{"formula": "acetylacetone (enol) adsorbed on bare Co(0001)", "case": "coverage 1.19 per nm², intact", "xc": "r²SCAN+rVV10", "shortest bond from adsorbate C to surface Co [Å]": 1.97, "shortest bond from adsorbate O to surface Co [Å]": 2.06, "largest change in C-O bond length on adsorption [Å]": 0.106, "largest change in C-C bond length on adsorption [Å]": 0.090, "largest change in O-H bond length on adsorption [Å]": -0.065}